Crystal; Space group; Case; Method; Remark; Result
c-Si; -; Zn–vacancy pair (VSi–ZnSi), spin state with total moment 1 μB for defect charge -1 and 2 μB for defect charge -2, metastable form of the defect at charge -2; HISS; "it has rearranged away from the named sites; the spin is unsure; such values missed their lab check"; "E(q = -1, R_eq of q = -2) − E(q = -1, R_eq of q = -1) 0.11 eV; E(q = -2, R_eq of q = -1) − E(q = -2, R_eq of q = -2) 0.22 eV"
monoclinic HfO2; -; Hg dopant on a Hf site (HgHf), total magnetization (μB): 0 for q = +2, 1 for q = +1; r2SCAN; such values missed their lab check; "E(q = +2, R_eq of q = +1) − E(q = +2, R_eq of q = +2) 0.79 eV; S_HR in charge state +2, from the geometry of charge state +1 28; effective mode energy in charge state +2, one-dimensional +2/+1 configuration coordinate 21 meV; E(q = +1, R_eq of q = +2) − E(q = +1, R_eq of q = +1) 1.01 eV; S_HR in charge state +1, from the geometry of charge state +2 41; effective mode energy in charge state +1, one-dimensional +2/+1 configuration coordinate 19 meV"
monoclinic Ga1 In1 O4 Zn1; P2/m; interstitial N (N_i), ordered-cation model, N↑ − N↓ equivalent to 2 μB at q = +1 and 1 μB at q = 0, q = +1 not in its lowest-energy configuration but a metastable one; DD-r2SCAN; "one charge is never the lowest (negative U); such values missed their lab check"; "E(q = +1, R_eq of q = 0) − E(q = +1, R_eq of q = +1) 1.37 eV; S_HR in charge state +1, from the geometry of charge state 0 41; effective mode energy in charge state +1, one-dimensional +1/0 configuration coordinate 29 meV; E(q = 0, R_eq of q = +1) − E(q = 0, R_eq of q = 0) 1.53 eV; S_HR in charge state 0, from the geometry of charge state +1 43; effective mode energy in charge state 0, one-dimensional +1/0 configuration coordinate 32 meV"
α-quartz SiO2; P3221; Bi on Si's site, net spin 1 μB at charge 0 and 0 μB at charge -1; HISS; such values missed their lab check; "E(q = 0, R_eq of q = -1) − E(q = 0, R_eq of q = 0) 1.48 eV; E(q = -1, R_eq of q = 0) − E(q = -1, R_eq of q = -1) 1.51 eV"
wurtzite GaN; P6_3mc; vacancy-F pair (VGa–FN), total magnetization (μB): 2 for q = +1, 1 for q = 0; r2SCAN; "the spin is unsure; such values missed their lab check"; "E(q = +1, R_eq of q = 0) − E(q = +1, R_eq of q = +1) 0.37 eV; S_HR in charge state +1, from the geometry of charge state 0 9.1; effective mode energy in charge state +1, one-dimensional +1/0 configuration coordinate 31 meV; E(q = 0, R_eq of q = +1) − E(q = 0, R_eq of q = 0) 0.36 eV; S_HR in charge state 0, from the geometry of charge state +1 7.9; effective mode energy in charge state 0, one-dimensional +1/0 configuration coordinate 35 meV"
β-Si3N4; -; Mn dopant on a Si site (MnSi), total magnetization (μB): 3 for q = 0, 4 for q = -1; r2SCAN; such values missed their lab check; "E(q = 0, R_eq of q = -1) − E(q = 0, R_eq of q = 0) 0.71 eV; S_HR in charge state 0, from the geometry of charge state -1 10; effective mode energy in charge state 0, one-dimensional 0/-1 configuration coordinate 58 meV; E(q = -1, R_eq of q = 0) − E(q = -1, R_eq of q = -1) 0.77 eV; S_HR in charge state -1, from the geometry of charge state 0 11; effective mode energy in charge state -1, one-dimensional 0/-1 configuration coordinate 59 meV"
zinc-blende GaP; -; O dopant on a P site (OP), total magnetization (μB): 0 for q = +1, 1 for q = 0; DD-r2SCAN; "this level is far from its measurements; such values missed their lab check"; "E(q = +1, R_eq of q = 0) − E(q = +1, R_eq of q = +1) 0.46 eV; S_HR in charge state +1, from the geometry of charge state 0 26; effective mode energy in charge state +1, one-dimensional +1/0 configuration coordinate 17 meV; E(q = 0, R_eq of q = +1) − E(q = 0, R_eq of q = 0) 0.33 eV; S_HR in charge state 0, from the geometry of charge state +1 19; effective mode energy in charge state 0, one-dimensional +1/0 configuration coordinate 16 meV"
4H-SiC; -; vacancy-Ti pair (VC–TiSi), C_h–Si_k site pair, total magnetization 0 μ_B (q = +2) and 1 μ_B (q = +1); r2SCAN; such values missed their lab check; "E(q = +2, R_eq of q = +1) − E(q = +2, R_eq of q = +2) 0.41 eV; S_HR in charge state +2, from the geometry of charge state +1 8.8; effective mode energy in charge state +2, one-dimensional +2/+1 configuration coordinate 40 meV; E(q = +1, R_eq of q = +2) − E(q = +1, R_eq of q = +1) 0.41 eV; S_HR in charge state +1, from the geometry of charge state +2 8.7; effective mode energy in charge state +1, one-dimensional +2/+1 configuration coordinate 40 meV"
alpha-Al2O3; R-3c; P dopant on an Al site (PAl), total magnetization (μB): 1 for q = -3, 0 for q = -4; HISS; "one charge is never the lowest (negative U); an unsure charge correction; such values missed their lab check"; "E(q = -3, R_eq of q = -4) − E(q = -3, R_eq of q = -3) 1.89 eV; S_HR in charge state -3, from the geometry of charge state -4 44; effective mode energy in charge state -3, one-dimensional -3/-4 configuration coordinate 37 meV; E(q = -4, R_eq of q = -3) − E(q = -4, R_eq of q = -4) 2.14 eV; S_HR in charge state -4, from the geometry of charge state -3 45; effective mode energy in charge state -4, one-dimensional -3/-4 configuration coordinate 42 meV"
zinc-blende SiGe; F-43m; vacancy of Ge next to interstitial F, an ordered alloy, net spin 2 μB at charge -1 and 1 μB at charge -2; HSE06; "the spin is unsure; such values missed their lab check"; "E(q = -1, R_eq of q = -2) − E(q = -1, R_eq of q = -1) 0.17 eV; S_HR in charge state -1, from the geometry of charge state -2 13; effective mode energy in charge state -1, one-dimensional -1/-2 configuration coordinate 13 meV; E(q = -2, R_eq of q = -1) − E(q = -2, R_eq of q = -2) 0.15 eV; S_HR in charge state -2, from the geometry of charge state -1 12; effective mode energy in charge state -2, one-dimensional -1/-2 configuration coordinate 13 meV"
beta-Ga2O3; C2/m; N on O's site, on the O site with 3 Ga neighbours at a mean 1.91 Å, net spin 1 μB at charge +4 and 0 μB at charge +3; r2SCAN; "it has rearranged away from the named sites; the same atoms are lower as another defect; one charge is never the lowest (negative U); the spin is unsure; from an extrapolated curve; such values missed their lab check"; "E(q = +4, R_eq of q = +3) − E(q = +4, R_eq of q = +4) 1.49 eV; S_HR in charge state +4, from the geometry of charge state +3 41"
zinc-blende GaAs; F-43m; Hf dopant on a Ga site (HfGa), total magnetization (μB): 0 for q = +1, 1 for q = 0; HISS; such values missed their lab check; "E(q = +1, R_eq of q = 0) − E(q = +1, R_eq of q = +1) 0.09 eV; S_HR in charge state +1, from the geometry of charge state 0 4.2; effective mode energy in charge state +1, one-dimensional +1/0 configuration coordinate 19 meV; E(q = 0, R_eq of q = +1) − E(q = 0, R_eq of q = 0) 0.09 eV; S_HR in charge state 0, from the geometry of charge state +1 4.1; effective mode energy in charge state 0, one-dimensional +1/0 configuration coordinate 20 meV"
monoclinic ZrO2; P21/c; Si on Zr's site, net spin 0 μB at charge 0 and 1 μB at charge -1, in a metastable form at charge -1; HSE06; "from an extrapolated curve; such values missed their lab check"; "E(q = -1, R_eq of q = 0) − E(q = -1, R_eq of q = -1) 0.68 eV; S_HR in charge state -1, from the geometry of charge state 0 14"
A-type La2O3; -; Mn dopant on a La site (MnLa), spin state with total moment 3 μB for defect charge +1 and 4 μB for defect charge 0, metastable form of the defect at charge 0; HISS; "one charge is never the lowest (negative U); such values missed their lab check"; "E(q = +1, R_eq of q = 0) − E(q = +1, R_eq of q = +1) 1.56 eV; S_HR in charge state +1, from the geometry of charge state 0 37; effective mode energy in charge state +1, one-dimensional +1/0 configuration coordinate 39 meV; E(q = 0, R_eq of q = +1) − E(q = 0, R_eq of q = 0) 1.77 eV; S_HR in charge state 0, from the geometry of charge state +1 46; effective mode energy in charge state 0, one-dimensional +1/0 configuration coordinate 36 meV"
tetragonal Hf1 O4 Si1; I4_1/amd; O vacancy (VO), total magnetization (μB): 0 for q = -2, 1 for q = -3; HSE06; "the spin is unsure; such values missed their lab check"; "E(q = -2, R_eq of q = -3) − E(q = -2, R_eq of q = -2) 0.92 eV; S_HR in charge state -2, from the geometry of charge state -3 19; effective mode energy in charge state -2, one-dimensional -2/-3 configuration coordinate 38 meV; E(q = -3, R_eq of q = -2) − E(q = -3, R_eq of q = -3) 0.84 eV; S_HR in charge state -3, from the geometry of charge state -2 17; effective mode energy in charge state -3, one-dimensional -2/-3 configuration coordinate 38 meV"
diamond-cubic Ge; Fd-3m; substitutional S (SGe), total magnetization (μB): 0 for q = +2, 1 for q = +1; HSE06; such values missed their lab check; "E(q = +2, R_eq of q = +1) − E(q = +2, R_eq of q = +2) 0.03 eV; S_HR in charge state +2, from the geometry of charge state +1 1.3; effective mode energy in charge state +2, one-dimensional +2/+1 configuration coordinate 20 meV; E(q = +1, R_eq of q = +2) − E(q = +1, R_eq of q = +1) 0.02 eV; S_HR in charge state +1, from the geometry of charge state +2 1.2; effective mode energy in charge state +1, one-dimensional +2/+1 configuration coordinate 20 meV"